Li4Ni3Ti2O9 (C2/m, #12) by r2SCAN meta-GGA → heat of formation -2.28 eV per atom
GaSi2Se (P-3m1, #164) by r²SCAN+rVV10 → heat of formation -0.33 eV per atom
In2TaNbO6 (R3, #146) by HSE06 hybrid DFT → heat of formation -2.23 eV per atom
Sr9Pb3Cu6Sn6Sb2Se32 (R3) by r2SCAN meta-GGA → heat of formation -0.98 eV per atom
Fe2OsTe6 (P-31m, #162) by r2SCAN meta-GGA → heat of formation -0.03 eV per atom
CuAlTe2 (I-42d) by r2SCAN meta-GGA → heat of formation -0.42 eV per atom
MnScN2 (C2/m, #12) by r2SCAN meta-GGA → heat of formation -1.30 eV per atom
MoO2F2 (R32, #155) by r2SCAN meta-GGA → heat of formation -2.39 eV per atom [experimental value: MoO2F2 (phase not stated): formation enthalpy = -2.487 eV/atom (298 K)]